Simulation summary

Q: What does TASK on r2SCAN geometries give for GaAs (F-43m) with Sc on 6.25% of the Ga sites (1.4×10²¹ cm⁻³) (periodic array of neutral dopants, at the undoped r2SCAN lattice, no spin-orbit coupling) (remark: not checked against measurements)?
A: The shift of the valence band edge on doping (aligned at the host's cores) is -0.141 eV, the spectral weight kept by the valence band edge is 93 %, the share of the valence band edge on Sc is 6.8 %, the shift of the conduction band edge on doping (aligned at the host's cores) is 0.157 eV, the spectral weight kept by the conduction band edge is 86 % and the share of the conduction band edge on Sc is 0.2 %.

Q: What does RPBE on rescaled r2SCAN geometries give for an isolated 1.17 nm thick (10$\bar{1}$0) slab of Ru (P6$_{3}$/mmc) (10-layer slab, Ru-terminated on both sides with an as-cut outer interlayer spacing of 0.78 Å, ordered Cl adlayer on the top surface at 8.7 atoms/nm²) (remark: not checked against measurements; the adsorbed atoms are so close that they probably repel and overlap)?
A: The adsorption energy per Cl atom (against ½ Cl2, negative if bound, without zero-point energy) is -1.29 eV.

Task: estimate the optB88-vdW//rev-vdW-DF2 result for the reaction CH3OH* → CH3O* + H* on Al-terminated Ni2Al3(10-11) (remark: the same calculation in rev-vdW-DF2 missed its lab check).
Answer: activation barrier from the adsorbed reactant 0.23 eV and energy of the transition state relative to the gas-phase reactant -0.72 eV

Q: What does r2SCAN+rVV10 give for the band of the O-H stretch of weakly hydrogen-bonded OH bonded to Si (the lower in wavenumber of 2 such; one mode per cell) at the reacting site after the step Sn-O-H* + HfCl4 → Sn-O-HfCl3* + HCl (earlier: SnCl4 binds at O-H and loses Cl as HCl, then H2O replaces the grafted group's Cl with OH, releasing HCl (three times)) on α-cristobalite SiO$_{2}$(101) with a single-silanol density of 4.9 nm⁻² (cell area 1.6 nm²) (remark: such values missed their lab check in r2SCAN+rVV10; the product may have lower forms; rough for a hydrogen-bonded group)?
A: The anharmonic wavenumber (Morse estimate) is 3497 cm-1.